Simulation summary

aqueous-phase [In(C4H4O6)(OH)(H2O)4], octahedral, singlet, ligand bound by 1 carboxyl O, protonated at alcohol O ×2; ligand, in any protonation state: L-tartrate / B3LYP-D4/C-PCM with no outer waters / bond length from In to the ligand's carboxyl O: 2.150 Å / bond length from In to hydroxide: 2.052 Å / shortest bond length from In to water: 2.241 Å / longest bond length from In to water: 2.282 Å